ScPt₂Si (No. 63) by r²SCAN+rVV10 => theoretical band gap 0.00 eV
MgIr₂Zn (No. 225) by GGA-PBEsol => magnetic moment 0.00 μB/atom
TmPtOS2Cl (P-3m1) by vdW-DF-cx => formation energy -1.85 eV/atom
LaCrO3 (Pnma) by r²SCAN+U => density 6.73 g/cm³, energy above competing phases -127 meV/atom [measured: density 6.74 g/cm³ (perovskite)]
NaICl2 (R-3m) by r²SCAN+rVV10 => volume 30.8 Å³/atom
KCdSb (No. 194) by r²SCAN => density 4.37 g/cm³, energy above competing phases 9 meV/atom, cohesive energy 2.01 eV/atom
ErTeI (No. 59), temperature: 300, carriers: holes, doping: 19 by r²SCAN's bands with HSE06's correction to the gap (with spin-orbit coupling) (remark: 4f levels left out) => theoretical band gap with spin-orbit coupling 1.59 eV
HfAs (No. 194) by a learned potential, on a structure that the potential relaxed and DFT didn't => volume by a learned potential, on a structure that it relaxed and DFT didn't 19.98 Å³ per atom, formation energy by a learned potential, on a structure that it relaxed and DFT didn't -1.142 eV per atom, energy above rivals by a learned potential, on a structure that it relaxed and DFT didn't 42 meV per atom
BaLa₂GeF₄ (No. 166) by r²SCAN+rVV10 => magnetic moment 0.00 μB/atom
NaH (No. 194) by rev-vdW-DF2 => density 1.21 g/cm³ [measured: NaH (rock-salt, Fm-3m): density 1.4 g/cm³]
Ca₄P₂HI (No. 166) by r²SCAN => volume 25.7 Å³/atom
AlSi3As (Cc) by GGA-PBE => formation energy -0.01 eV/atom
TiP (P63/mmc) by r²SCAN => density 4.13 g/cm³, cohesive energy 5.30 eV/atom, states at Fermi level 0.743 per eV per atom [measured: TiP (hexagonal, P63/mmc): density 4.08 g/cm³ (298 K)]
LuMgPd (No. 189) by r²SCAN => formation energy -0.68 eV/atom
Mg₂PdIn₂ (No. 139) by r²SCAN+rVV10 => magnetic moment 0.00 μB/atom
Ba2FeTaO6 (P4/mmm), element: Fe by r²SCAN+U+V (U and V by linear response) => largest moment of an atom by r2SCAN+U+V 3.98 μB
β-Si₃N₄ by r²SCAN+rVV10 => theoretical Kane energy of the transition across the least direct gap 0.11 eV
SrNCl (No. 12) by r²SCAN+rVV10 => magnetic moment 0.07 μB/atom
MgSb₂O₆ (No. 136) by DD-r²SCANH with spin-orbit coupling => excess of the least direct gap over the band gap by DD-r2SCANH 0.00 eV
PtRhSBr₅ (No. 2), gap: HSE06, wavelength: 589, thickness: 500 by r²SCAN+rVV10 with independent particles and HSE06's gap, at long wavelengths => long-wave refractive index by independent particles 2.76, long-wave birefringence by independent particles 0.293
HfZrF₈ (No. 5) by r²SCAN => static dielectric constant 11.1
CsHgScSe3 (Pnma) by r²SCAN+rVV10 => volume 29.8 Å³/atom
PbGa₂SiS₆ (No. 1) by r²SCAN+rVV10, for one domain at 0 K => size of the longitudinal piezoelectric coefficient d along c 12.7 pC/N
Ba₃SrNb₂O₉ (No. 164) by r²SCAN+rVV10 => theoretical band gap 3.44 eV